Computed values

amorphous In-Ga oxide (In:Ga = 1:5), O atom (bonded to 3 In and 1 Ga; 3.97 Å from the defect) at an O vacancy holding one H (charge -1; as H on metal; the missing O was bonded to 1 In and 2 Ga; nearest metals Ga at 1.9 Å, In at 2.0 Å, Ga at 2.4 Å, Ga at 3.4 Å and Ga at 3.6 Å) by DFT (r2SCAN) (remark: not checked against measurements; a learned potential made the glass; metals trap two of the electrons, and in HSE06 such forms are almost never as stable as charge +1; without the cell's charged background, about 0.2 eV higher per unit of positive charge; with the core hole its sign may differ) => O 1s XPS binding energy shift (initial-state approximation) referenced to the mean of all O sites in the defect-free film -0.06 eV, defect-induced initial-state shift in the O 1s binding energy of the same atom 0.04 eV
gaseous GaBr3(OMe2)⁻, doublet, in loosely held pieces, anion of: tribromo(dimethyl ether)gallium by ωB97X-D3(BJ) => shortest Ga–Br distance 2.400 Å, d(Ga–O) 5.141 Å
substitutional Rh at the Ni site 0.5 Å below the Ni/Si-terminated NiSi(111) surface, unit cell with b < a < c by rev-vdW-DF2 => height h of Rh above the top atoms of the bare surface -0.40 Å, shift of Rh from its lattice site 0.13 Å, distance from the rhodium atom to its nearest silicon neighbor 2.33 Å, distance from the rhodium atom to its nearest nickel neighbor 2.69 Å, AIM atomic charge q_Rh -0.95 e, largest atomic displacement in the host lattice 0.15 Å
B2 RhZn by optB88-vdW//rev-vdW-DF2 (remark: not checked against measurements) => ΔfG at T = 200 °C within the harmonic approximation -0.360 eV atom⁻¹, ΔfG at T = 300 °C within the harmonic approximation -0.356 eV atom⁻¹, ΔfG at T = 400 °C within the harmonic approximation -0.352 eV atom⁻¹
wurtzite AlN with zirconium substituted on 6.25% of cation sites and a compensating cation-vacancy concentration of 2.08% of cation sites, film orientation (0001), +2% biaxial strain, single quasi-random Al₄₄Zr₃N₄₈ supercell, mono-domain by DFT (PBEsol) (remark: not checked against measurements) => piezoelectric modulus e33 2.63 C m⁻², piezoelectric modulus e31 -0.55 C m⁻², piezoelectric modulus e15 -0.17 C m⁻², e31,eff of a substrate-clamped thin film -1.77 C m⁻²
H–Si(111) (one Si–H bond per surface Si), band of the Si-H stretch of SiH bonded to three Si (the lower in wavenumber of 2 such; 2 modes per cell) at the reacting site after the step Si-H* + Hf(NEtMe)4 → Si-Hf(NEtMe)3* + HNEtMe, 1.2 nm² per periodic cell by DFT (PBEsol) (remark: the product may have lower forms) => intensity-weighted band centre (harmonic) 2064 cm^-1
amorphous multicomponent oxide with In, Ga and Zn cations in a mole ratio of 1:2:1, Ga atom (bonded to 5 O; 3.77 Å from the defect) at an O vacancy (charge 0; the missing O was bonded to 1 In, 2 Ga and 1 Zn; nearest metals Ga at 1.6 Å, In at 1.7 Å, Ga at 2.5 Å, Zn at 2.6 Å and In at 3.8 Å) by DFT (r2SCAN) (remark: not checked against measurements; a learned potential made the glass; with the core hole its sign may differ) => Ga 1s XPS binding energy shift (initial-state approximation) referenced to the mean of all Ga sites in the defect-free film -0.06 eV, defect-induced initial-state shift in the Ga 1s binding energy of the same atom 0.09 eV
gaseous Al(NH2), name: amidoaluminium by ωB97M-V without VV10//ωB97X-D3(BJ) (remark: not checked against measurements) => α_iso (static, electronic) 7.92 Å³
a-Ga-Zn-O (cation ratio Ga:Zn = 1:5), Zn atom (bonded to 4 O; 2.61 Å from the defect) at interstitial H (charge +1; as a hydroxyl; nearest metals Zn at 2.4 Å, Zn at 2.6 Å, Zn at 2.6 Å, Zn at 2.6 Å and Zn at 2.7 Å) by DFT (r2SCAN) (remark: not checked against measurements; a learned potential made the glass; without the cell's charged background, about 0.2 eV higher per unit of positive charge; with the core hole its sign may differ) => Zn 1s XPS binding energy shift (initial-state approximation) referenced to the mean of all Zn sites in the defect-free film 0.42 eV, defect-induced initial-state shift in the Zn 1s binding energy of the same atom 0.30 eV
bond scission of adsorbed CH₃C(O)CHCHCHC that gives CH₃C(O)CHCCHC* and H* on ruthenium (0001) by rev-vdW-DF2 (remark: this method missed its lab check) => intrinsic activation energy of the surface step, from the adsorbed reactant 0.33 eV
O_i in low-density a-InGaZnO₄ (ρ = 5.24 g/cm³), charge 0, as a peroxide ion, with O bonded to Ga at 1.99 Å, In at 2.21 Å, and O bonded to Zn at 2.07 Å, In at 2.25 Å, Zn at 2.29 Å by DFT (r2SCAN) (remark: a learned potential made the glass) => d_O–O 1.477 Å, highest harmonic LVM wavenumber of the defect in a rigid host 893 cm^-1, Bader charge averaged over those O atoms -0.73 e
[SnCl₃(OH)(H₂O)₂] in water, octahedral coordination, spin singlet by ωB97M-V/SMD//B3LYP-D4 with no outer waters => lowest Wiberg index of any tin–chlorine bond 0.68, Sn–Cl Wiberg bond index (highest value) 0.69, WBI(Sn–OH) 0.61, Wiberg bond index for Sn–O(aqua) 0.28
La,Ce-codoped m-Hf₀.₅Zr₀.₅O₂ (P21/c), 12.5% La and 6.25% Ce per cation site, compensating V_O on 3.12% of O sites, relaxed lattice parameters and positions (zero stress), one Hf₁₃Zr₁₃La₄Ce₂O₆₂ SQS, no configurational averaging by r2SCAN+rVV10 (remark: not checked against measurements; the polar phase is strongly distorted) => energy relative to the polar o-phase (Pca2_1) 40.9 meV per formula unit
Mo_Ir in a-Ir₄₅Ta₅₅, mean across local environments, one per site by DFT (r2SCAN) (remark: not checked against measurements; a learned potential made the glass; only 2 sites gave a value; sites were chosen for an easy hop of the host's atom) => binding energy to a neighboring Ir vacancy (positive = attractive) -0.16 eV
clean (111) surface of copper, reaction SiMe2(nBu)(NMe2) → SiMe2(nBu)* + NMe2* (SiMe2(nBu)(NMe2) = butyl(dimethylamino)dimethylsilane), in-plane cell area 1.48 nm² by RPBE//r2SCAN+rVV10 (remark: r2SCAN+rVV10 missed its lab check on barriers) => energy barrier with respect to the adsorbed state 2.09 eV, ΔE‡ relative to the separated reactants 3.06 eV
titanium disilicide in Fddd, self-supporting film (orientation (001), thickness 1.7 nm), lattice parameters ordered a < b < c, thickness 8 atomic layers, top face covered with an ordered layer of adsorbed hydrogen at 5.1 atoms/nm², [100] transport at 300 K by PBEsol on rescaled r2SCAN geometries (remark: not checked against measurements) => ballistic electrical conductance per unit transverse length 10.4 G₀/nm, area-specific ballistic conductance G_bal/A 0.473 ×10¹⁵ S/m², ballistic G/A as a fraction of the bulk value 0.704, CRTA conductivity divided by the bulk value at identical τ 0.504, ballistic conductance ratio G/G_clean (same crystallographic direction) 0.916
interface between hcp Ru(0001) and fcc Ir(111), mean of 3 small samples, listed from the bottom up, strained by up to 0.3%, close-packed rows parallel, with about 25% of the atoms exchanged at random between the two interfacial planes by r2SCAN + Landauer transport (remark: this method missed its lab check on sharp joins of pure metals; the mixing is imposed, and needn't be stable) => specific resistance (resistance × area) 0.310 fΩ m²
amorphous Si₃N₄, surface groups: 4.3 NH₂/nm² + 4.3 NH/nm², tris(dimethylamino)silane adsorbed, 1.16 nm² supercell, gas pressure 10 Pa by transition-state theory on HSE06-D3(BJ)//r2SCAN+rVV10 (remark: not checked against measurements; one patch of a glass that a learned potential made; the reference surface relaxed to a lower form; the slab has a lower form) => log10(θ) at adsorption-desorption equilibrium for the intact molecule, 250 °C, reactions ignored -6.2
surface-hydroxylated m-HfO₂(1̄11) (2.3 OH_t and 2.3 OH_br per nm²), C atom (in C10H24MoN3; bonded to N and 3 C; C-N 1.44 Å, C-C 1.53 to 1.54 Å) of the adsorbed product of the step O-H* + Mo(NtBu)2(NMe2)2 → O-Mo(NtBu)2(NMe2)* + HNMe2, surface coverage 0.76 nm⁻² by PBEsol ΔSCF on r2SCAN+rVV10 geometries (remark: not checked against measurements; the product may have lower forms) => core-level C 1s binding-energy shift (relative to C bonded to N and 3 C in gaseous Mo(NtBu)2(NMe2)2) 0.30 eV
H-terminated Si(001)-(2×1) with one monolayer of Ge on top, bare only at the reaction site, reaction SiH2* → Si* + H2(g) (elimination from an adsorbed fragment; the group's H leaves with one of its own H atoms) bridging the two atoms of one dimer (Ge and Ge), in-plane supercell area 2.36 nm² by ωB97M-V//r2SCAN+rVV10 with a CCSD(T) cluster correction (remark: not checked against measurements) => net reaction energy to the desorbed, separated products 1.59 eV, reaction energy with products still adsorbed 1.54 eV, desorption energy of the gas-phase product 0.04 eV
gas-phase dissociative electron attachment e⁻ + GaMe2F → GaMe2 + F⁻ by ωB97M-V//ωB97X-D3(BJ) (remark: not checked against measurements) => minimum energy thermochemically required for the reaction at 0 K 2.48 eV
wurtzite GaN in P63mc, Cd on Ga's site, charge -1 by DFT (PBEsol) => on-site spring constant k_min of cadmium in the most compliant direction 12.5 eV/Å², intermediate principal value of the onsite force-constant tensor Φii of the cadmium atom 12.5 eV/Å², largest eigenvalue of the on-site force-constant matrix of Cd 12.7 eV/Å²
clean alpha-Al₂O₃ (0001), reaction H2S → SH* + H* (dissociative adsorption), in-plane supercell area 1.37 nm² by ωB97M-V//r2SCAN+rVV10 (remark: not checked against measurements) => precursor-state adsorption energy before reaction (negative = bound) -0.93 eV, reaction energy relative to the separated reactants -1.39 eV, reaction energy relative to the separated reactants, product at the best site found -1.57 eV
α-cristobalite SiO₂(101) at a single-silanol coverage of 4.9 groups/nm², etch step (*O)3ZrF + HCl(g) → (*O)2ZrClF···*OH (HCl adding across the Zr-O back bond; Zr in place of the reacting Si atom), A_cell = 1.63 nm² by HSE06-D3(BJ)//r2SCAN+rVV10 with a ωB97M-V cluster correction (remark: not checked against measurements) => reaction energy from separated reactants to product -0.68 eV